Calculated properties

According to DFT (LDA), tetragonal Mg2Rh5GaB2 [P4/mbm] has a DOS within ~0.4 eV of E_F of 0.291 states/eV per atom.
At the DFT-PBEsol level, the tetragonal Hf3NbCN2 (100) surface [I4mm] (9.0 Å slab) shows a surface energy per unit area of 1.80 J/m^2.